Computed values

Calculations on CuHCl2F (#62) with DFT (PBEsol) yield a ΔHf of -0.90 eV/atom.
With r2SCAN+rVV10, we obtain for Bi2CuO4Br (#127) a ΔHf of -1.07 eV/atom.
Calculations on BiPdO2Br (#63) with r2SCAN+rVV10 yield a ΔHf of -0.87 eV/atom.
With HSE06 hybrid DFT, we obtain for Na2CdSe2 (#9) a ΔHf of -1.01 eV/atom.
Calculations on LiSr2MnN4 (#36) with r2SCAN meta-GGA yield a ΔHf of -0.73 eV/atom.
With r2SCAN+U, we obtain for CuMn2F6 (#36) a ΔHf of -2.55 eV/atom.
With r2SCAN meta-GGA, we obtain for CrSeS (#12) a ΔHf of -0.78 eV/atom.
Calculations on TlYSe2 (#166) with r2SCAN+rVV10 yield a ΔHf of -1.61 eV/atom.